Calculated properties

HSE06 predicts that SrAlGeH (P3m1, No. 156) has a calculated minimum direct band gap of 1.78 eV.

HSE06 gives Ba3Sb2S7 (C2/c, No. 15) a calculated minimum direct band gap of 2.84 eV.

HSE06 gives Cd4TeSeS2 (I-42m, No. 121) a calculated minimum direct band gap of 1.59 eV and a calculated band gap including spin-orbit coupling of 1.43 eV.

HSE06 gives InGaSe3 (P61) a calculated minimum direct band gap of 2.30 eV.